DFT results

## orthorhombic Fe4Co (010) surface (space group Fmmm, #69), 7.9 Å slab
PBEsol+DMFT results
largest persistent d-electron local moment in the paramagnet: 2.511 μB
largest instantaneous d-shell magnetic moment: 2.745 μB

## trigonal Hf6VSb2 (space group P31m, #157)
PBEsol+DMFT results
largest persistent d-electron local moment in the paramagnet: 0.277 μB
largest instantaneous d-shell magnetic moment: 1.892 μB

## orthorhombic ZrTiPt2Si2 (010) surface (space group Pmc2_1, #26), 7.4 Å slab
PBEsol+DMFT results
largest persistent d-electron local moment in the paramagnet: 0.282 μB
largest instantaneous d-shell magnetic moment: 1.646 μB
quasiparticle mass enhancement: 1.133

## CsCl-type TiRu
PBEsol+DMFT results
largest persistent d-electron local moment in the paramagnet: 0.039 μB
largest instantaneous d-shell magnetic moment: 1.556 μB
quasiparticle mass enhancement: 1.114